Compound  System  Theory  Remark  Shortest bond from adsorbate Cu to surface Cu [Å]  Shortest bond from adsorbate Cu to surface Al [Å]  Shortest bond from adsorbate O to surface Al [Å]  Shortest bond from adsorbate O to surface Cu [Å]  Longest Cu-C bond length within the adsorbate [Å]  Longest C-C bond length within the adsorbate [Å]
Cu(hfac)(vtms) adsorbed on Al/Cu-terminated θ-CuAl2(101)  hfac: hexafluoroacetylacetonate, vtms: vinyltrimethylsilane, SiC5H12  rev-vdW-DF2  some starts fell apart, so it may be short-lived  2.45  2.51  1.86  2.20  2.15  1.50